MnAl15Sb12As4 (R3m) by r2SCAN+rVV10 => G 26 GPa, elastic modulus 68 GPa
AgCu4Er(210) (F-43m, #216) by r2SCAN+rVV10 => E_surf 1.9 J m⁻²
TcSi23O48 (P1, #1) by r²SCAN => formation energy -2.9 eV atom⁻¹
VBaTeO6 (P-31c, #163) by r2SCAN+U => magnetic moment per atom 0.0 Bohr magnetons per atom
CuMg3Sc4 (P4/mmm, #123) by LDA => formation energy -0.1 eV atom⁻¹
IrGaO4 (P21/c, #14) by r²SCAN => maximum on-site magnetic moment 0.50 μ_B, Js 0.00 T, spin polarization ratio at the Fermi energy (absolute value) 0.00 %, energy gain of the FM state over the most stable alternative spin configuration -36 meV per magnetic atom
tetragonal barium yttrium tantalate by r²SCAN => DFT-r2SCAN H2O adsorption energy -1.10 eV
AlNi2CoSi5(11-2) (C2/c, #15), nonmagnetic calculation by r²SCAN => work function φ 4.9 eV
CuPS(111) (Pnma, #62) by r²SCAN => E_surf 0.6 J m⁻²
InAsSe (C2/m, #12) by r2SCAN+rVV10 => mean atomic volume 26 Å³ per atom
FeCrAs4 (P2/m, #10) by r²SCAN => mean atomic volume 16 Å³ per atom
Mn8Sr16O29 (P1, #1), neutral vacancy on the manganese sublattice (V_Mn), Mn-rich by r2SCAN+U => formation energy E_f 5.5 eV
Cd7AuSb16 (I222, #23) by r2SCAN+rVV10 => formation energy 0.0 eV atom⁻¹
Y5Pd2Cd (I4/mcm) by r²SCAN => mean formation energy of a set of vacancies 1.10 eV
Fe11Ti5O24 (P1) by r²SCAN (remark: the magnetic order is undecided) => magnetic moment per atom 0.3 Bohr magnetons per atom
IrSb16Si15Te48 (P1, #1) by r2SCAN+rVV10 => density 5.59 g cm⁻³, ΔE vs. competing phases 22 meV atom⁻¹, cohesive energy 3.19 eV atom⁻¹, total density of states (TDOS) at EF 0.00 per eV per atom
Sr2Pd2Sb (C2/c), (11-3) surface by r2SCAN+rVV10 => work function φ 3.2 eV
K2GeBr4Cl2 (I4/mmm), (101) surface by the study of adsorption in HSE06+D4 (starting from r2SCAN+rVV10's structures) => HSE06-D4 adsorption energy of CO -0.23 eV
ilmenite zinc metastannate by optB86b-vdW => mean atomic volume 12 Å³ per atom
Ni3ThSi2 (Imma, #74) by r²SCAN => density 8.89 g cm⁻³, ΔE vs. competing phases 123 meV atom⁻¹, cohesive energy 5.51 eV atom⁻¹, total density of states (TDOS) at EF 0.62 per eV per atom
Al2Pt2La(104) (P4/nmm, #129) by r²SCAN => E_surf 1.4 J m⁻²
Cu2PdSe (Cmcm, #63) by r²SCAN => formation energy -0.1 eV atom⁻¹
MnCeTeO6 (P-31c, #163) by r2SCAN+U => bulk modulus 152 GPa
Tc3Zr3SiP2 (P-62m, #189) by r²SCAN => theoretical energy band gap 0.0 eV
V3NbO8 (Cmmm, #65) by r2SCAN+U => density 4.96 g cm⁻³, ΔE vs. competing phases 15 meV atom⁻¹
α-bismuth telluride by HSE06 => theoretical min. direct gap 1.04 eV, theoretical energy gap including spin-orbit interaction 0.00 eV [measured: smallest direct gap = 0.18 eV, band gap = 0.15 eV (tellurobismuthite)]
Al31InN32 (P-43m, #215) by HSE06 => theoretical energy gap including spin-orbit interaction 4.49 eV
ZrSi2O6 (C2/c) by r2SCAN+rVV10 => mean atomic volume 13 Å³ per atom
double perovskite TaAlCa2O6 by r²SCAN => theoretical energy band gap 4.8 eV
Co2Mg3Y4 (P2/m, #10) by r2SCAN+rVV10 => bulk modulus 48 GPa
Gd4Si3S12 (P21/c, #14) by r²SCAN => density 4.08 g cm⁻³, ΔE vs. competing phases -23 meV atom⁻¹, cohesive energy 5.07 eV atom⁻¹ [measured: density = 4.185 g/cm³ (monoclinic, single crystal, calculated from X-ray cell)]
GaInCuAgTe4 (I-4, #82) by HSE06 with spin-orbit coupling => difference between the direct and fundamental band gaps (HSE06+SOC) 0.00 eV, spin–orbit lowering of the HSE06 gap Eg 0.24 eV